We ran r2SCAN on the (0001) facet of Ca3InN3 (calcium indium nitride) in P63/m (12.5-Å-thick slab) and found that its γ_surf is 0.63 J/m^2.
When the (0001) facet of Fe-Co compound Fe4Co3 in R-3m (17.0-Å-thick slab) is calculated with HSE06 (remark: doubtful: it includes the strain energy of another functional's geometry), the γ_surf is 2.39 J/m^2.
When the (11-20) facet of LaAlWO6 (lanthanum aluminum tungsten oxide) in P312 (5.1-Å-thick slab) is calculated with r2SCAN, the γ_surf is 0.99 J/m^2.
We ran r2SCAN on the (100) surface of Au2Zn3 in Fdd2 (6.9 Å film) and found that its γ_surf is 0.72 J/m^2.
We ran HSE06 on the (100) facet of C1 N3 Ti6 in P21/m (8.0-Å-thick slab) (remark: doubtful: it includes the strain energy of another functional's geometry) and found that its γ_surf is 2.61 J/m^2.
We ran HSE06 on the (100) facet of BaAg2GaGe (barium silver gallium germanide) in P4/nmm (4.5-Å-thick slab) (remark: doubtful: it includes the strain energy of another functional's geometry) and found that its γ_surf is 0.68 J/m^2.
When the (110) facet of CsCl-type ScZn (4.7-Å-thick slab) is calculated with HSE06 (remark: doubtful: it includes the strain energy of another functional's geometry), the γ_surf is 1.50 J/m^2.
When the (11-20) facet of Ni-Cu-Al compound NiCuAl2 in R3m (8.2-Å-thick slab) is calculated with EAM (force field), the γ_surf is 1.33 J/m^2.